First-principles data

Crystal; Space group; Case; Functional; Remark; Result
stannite-type CuInS4Zn2; -; missing copper atom; DD-RSH-CAM; -; "(-/0) thermodynamic transition level above the valence band edge 1.09 eV; (-/0) thermodynamic transition level below the conduction band edge 1.61 eV"
W2B(101) [I4/mcm] on Si2N2O(100) [Cmc2_1]; -; -; r²SCAN+rVV10; -; interface dipole (ID) -0.91 eV
LaYO3(100) [Pnma]/PbS(110) [Fm-3m] stack; -; -; r²SCAN+rVV10 with HSE06 band edges; this method missed its lab check; conduction-band edge of LaYO3 above that of PbS 3.44 eV
As2LaP3; #11; substitutional selenium impurity at the phosphorus site, site 2e at 0.28 0.25 0.93; hybrid DFT (HSE06); further charges may be stable; "(-/+) thermodynamic transition level above the valence band edge 0.02 eV; (-/+) thermodynamic transition level below the conduction band edge 0.07 eV"
LaIr2O6; P-31m; -; DFT (r2SCAN); -; "electric field gradient V_zz at Ir 5.35 ×10²¹ V/m²; quadrupole asymmetry parameter for iridium 0.00"
Fe6Pd12Pt; #148; -; r²SCAN + SOC; -; "orbital magnetic moment of iron with spins along c 0.051 μ_B; iron orbital moment m_orb for S ∥ a 0.059 μ_B"
B2Mn3Nb; #191; -; r²SCAN + SOC; -; "orbital magnetic moment of manganese with spins along c 0.016 μ_B; niobium orbital moment m_orb for S ∥ a -0.014 μ_B; manganese orbital moment m_orb for S ∥ a 0.016 μ_B"
Al9GeMn3; #194; -; r²SCAN + SOC; -; "magnetocrystalline anisotropy coefficient -0.19 MJ/m³; MCA energy -0.074 meV per magnetic atom"